Formula & System & Functional & Remark & Solution energy (taking up wurtzite InN and giving off wurtzite GaN) [eV per In] & Unsigned change in vacuum-level step relative to the undoped film [eV] \\
\hline
free-standing wurtzite (P6_3mc) GaN(10$\bar{1}$0) slab with 6 cation layers & unpassivated slab, 2×1 in-plane supercell, 1 In in place of Ga per 33 Å², dopants mid-slab & r²SCAN on r²SCAN+rVV10 geometries & not checked against measurements & 0.381 & 0.10 \\